First-principles data

Calculations on a surface In atom (bonded to 5 O; 3.8 Å below the adsorbate-free surface's top heavy atom) beside the adsorbed product of the step O-H* + O-AlMeCl* → (O)2AlCl* + CH4 (earlier: AlMe2Cl monomer binds at O-H and loses Me as CH4) on a-InGaZnO$_{4}$ (6.9 OH/nm²) (coverage 0.86 per nm²) with PBEsol ΔSCF on r2SCAN+rVV10 geometries (remark: its lab check passed, but had no case like this; one small patch, and a learned potential made the glass; the surface is metastable, as it has a lower form; its calibration, in a metal, may not carry over; the product may have lower forms) yield a core-level In 3d5/2 binding energy (from the vacuum level of the adsorbate-free surface, calibrated to one measured line) of 449.01 eV.
Calculations on a N vacancy complexed with Be incorporated on the B sublattice in hexagonal BN (at the measured lattice, charge -1, spin 1/2, about C2v symmetry, nucleus: N with 3 B at 1.46 to 1.52 Å, 1.52 Å from the atom with the most spin, mean of 2 alike) with DFT-HSE06 yield a principal ¹⁴N hyperfine value (smallest in size) of -1.35 MHz, a principal ¹⁴N hyperfine value (middle in size) of -3.05 MHz, a principal ¹⁴N hyperfine value (largest in size) of -3.30 MHz and a core-polarization part of the isotropic ¹⁴N hyperfine coupling of -0.05 MHz.
With DFT-r2SCAN, we obtain for a V_Si defect in the near-interface region of SiO$_{2}$-on-Si$_{0.75}$Ge$_{0.25}$(110) with Si$_{0.75}$Ge$_{0.25}$ pseudomorphically strained to Si (4.7 Å into the Si0.75Ge0.25 from interface 1, at a site bonded to 1 Ge + 3 Si, Fermi level at the VBM of Si0.75Ge0.25, against Si) (remark: one site in one model; not checked against measurements) a formation energy (charge 0) of 3.38 eV, a formation energy (charge -1) of 3.77 eV and a formation energy (charge -2) of 4.41 eV.
With DFT-HSE06, we obtain for a Ge vacancy near the interface of HfO$_{2}$/SiO$_{2}$ on Si$_{0.75}$Ge$_{0.25}$(001) pseudomorphically strained to Si (4.5 Å into the Si0.75Ge0.25 from interface 4, the lower (001) face of Si0.75Ge0.25 against SiO2, at a site bonded to 1 Ge + 3 Si, Fermi level at the VBM of Si0.75Ge0.25, against Ge) (remark: one site in one model; a nearby site is lower; a lower state of another sort isn't counted; not converged with the cell's size; not checked against measurements) a formation energy (charge +1) of 3.63 eV, a formation energy (charge -1) of 4.17 eV and a formation energy (charge -2) of 4.76 eV.
Calculations on a Zn atom (neighbours O at 1.92, 1.98 and 1.99 Å; H at 1.63 Å; nearest metal Zn at 2.71 Å; 1.63 Å from the defect) at an O vacancy holding one H (charge 0; as H on metal; the missing O was bonded to 1 In and 3 Zn; nearest metals Zn at 2.0 Å, Zn at 2.3 Å, Zn at 2.3 Å, In at 2.4 Å and Zn at 2.7 Å) in amorphous In-Zn mixed oxide with a molar In-to-Zn ratio of 1:2 with HSE06 on r2SCAN geometries (remark: not checked against measurements; a learned potential made the glass; it may ionize in a larger cell; the isotropic part lacks core polarization; this form is never the stable one in HSE06) yield an isotropic ⁶⁷Zn hyperfine coupling of 13.8 MHz, a principal ⁶⁷Zn hyperfine value (smallest in size) of 12.6 MHz, a principal ⁶⁷Zn hyperfine value (middle in size) of 12.8 MHz and a principal ⁶⁷Zn hyperfine value (largest in size) of 16.0 MHz.
Calculations on the reaction Si3H8(g) + H* → Si2H5* + SiH4(g) (exchange with a surface group; the molecule's Si atom gives one of its own H atoms to the leaving group, and takes the surface's) at a surface Ge atom on H-covered Ge(001)-2×1 (2.56 nm² cell) with HSE06-D3(BJ)//r2SCAN+rVV10 (remark: not checked against measurements) yield an activation barrier (from the adsorbed state) of 1.85 eV, a transition-state energy (relative to the separated reactants) of 1.16 eV, a reverse barrier (from the adsorbed products) of 2.10 eV and an overall barrier (largest rise from any state to a later one, desorption included) of 1.85 eV.
Calculations on Zn_i in amorphous Ta$_{40}$W$_{35}$Si$_{25}$ (relaxed from the largest voids, mean over sites) with DFT-r2SCAN (remark: not checked against measurements; a learned potential made the glass; the glass settled further at some sites) yield a solution energy (against bulk Zn) of 0.78 eV.
With HSE06 on r2SCAN+rVV10 geometries, we obtain for the tetragonal (P42/nmc) phase of HfO$_{2}$ doped with In on 6.25% of cation sites, with 1.56% of the O sites vacant for charge compensation (clamped to the polar phase's (001) plane at 0% biaxial strain, in its own lowest orientation, one quasi-random Hf30In2O63 cell) (remark: not checked against measurements; the tetragonal cell is distorted, and is tetragonal only on average) a highest filled level relative to the polar Pca21 film's (aligned at the anions) of -0.05 eV and a lowest empty level relative to the polar Pca21 film's (aligned at the anions) of 0.04 eV.
Calculations on Na in an interstitial position complexed with N incorporated on the O sublattice in low quartz (SiO$_{2}$) (charge -1, spin 1/2, about C1 symmetry, nucleus: Si with 4 O at 1.66 to 1.76 Å, with the most spin) with r2SCAN on HSE06 geometries (remark: this charge is never the stable one; the isotropic part lacks core polarization) yield an isotropic ²⁹Si hyperfine coupling a of -814 MHz and an axial ²⁹Si hyperfine coupling b (A∥ = a + 2b) of -37.0 MHz.
Calculations on substitutional As at a Si dangling-bond site back-bonded to three N atoms near the SiO$_{2}$/Si$_{3}$N$_{4}$ interface (6.8 Å into the amorphous Si3N4 from interface 1) with DFT-HSE06 (remark: one site in one model; this method missed its lab check) yield an isotropic As-75 hyperfine coupling of the atom with the most spin (charge state -1) of 27.4 MHz.
Calculations on the homogeneous gas-phase silylation step WOCl$_{4}$ + Si$_{2}$Cl$_{6}$ → WO(SiCl$_{3}$)Cl$_{3}$ + SiCl$_{4}$ with ωB97M-V//ωB97X-D3(BJ) (remark: not checked against measurements) yield a reaction enthalpy at 298 K of -30.4 kJ/mol, a Gibbs energy of reaction at 100 °C and 1 bar of -30.2 kJ/mol, a Gibbs energy of reaction at 200 °C and 1 bar of -30.5 kJ/mol, a Gibbs energy of reaction at 300 °C and 1 bar of -30.9 kJ/mol and a Gibbs energy of reaction at 400 °C and 1 bar of -31.4 kJ/mol.
With PBE0-D3(BJ) on r2SCAN+rVV10 geometries, we obtain for one triplet O2 molecule in GeSe$_{2}$ (amorphous) (at one cell's lowest site, centred 3.61 Å from the nearest atom of the undisturbed glass, closest contact O to Se 3.49 Å) (remark: not checked against measurements; a learned potential made the glass; the search can miss sites where the gas takes an electron or reacts) a solution energy (from the free gas, negative if bound) of -0.19 eV.
Calculations on intact adsorbed SiH2Cl2 on bare a-Al$_{2}$O$_{3}$ (coverage 0.90 per nm²) with r2SCAN on r2SCAN+rVV10 geometries (remark: one small patch, and a learned potential made the glass; at best metastable, as a reacted form is lower) yield a shift of the vacuum level by the adsorbate (relative to the adsorbate-free surface) of -0.44 eV.
With r2SCAN+rVV10//rev-vdW-DF2, we obtain for Ru(C6H6)(tmm) adsorbed on Ru(0001) precovered with 7.5 CO per nm² (1.59 nm² cell, tmm: trimethylenemethane) (remark: the same calculation in rev-vdW-DF2 missed its lab check on clean surfaces) an adsorption energy (negative if bound) of -2.17 eV and a change in adsorption energy from the clean surface (positive if weaker) of -0.07 eV.
With r2SCAN+rVV10, we obtain for the etch step *Sn + *OH + HCl(g) + H2O(g) → *Sn-Cl + H2O(g) + H2O(g) (HCl turning OH into H2O, with H2O as the proton's relay) on hydroxylated rutile SnO2(110), with 4.7 terminal OH and 4.7 bridging OH per nm² (1.29 nm² cell) (remark: sensitive to the slab's thickness) a length of the new Sn-Cl bond in the product of 2.43 Å.
Calculations on InSb (space group F-43m) doped with 4.5×10²⁰ cm⁻³ C occupying 3.12% of the Sb sublattice (periodic array of neutral dopants, at the undoped r2SCAN+rVV10 lattice, no spin-orbit coupling) with LAK on r2SCAN geometries (remark: the same calculation in HSE06 missed its lab check) yield a rise of the absorption edge (undoped host with as many holes in rigid bands) of 0.399 eV, an optical effective mass (undoped host with as many holes in rigid bands) of 0.380 m_e and a unscreened plasma energy (undoped host with as many holes in rigid bands) of 1.28 eV.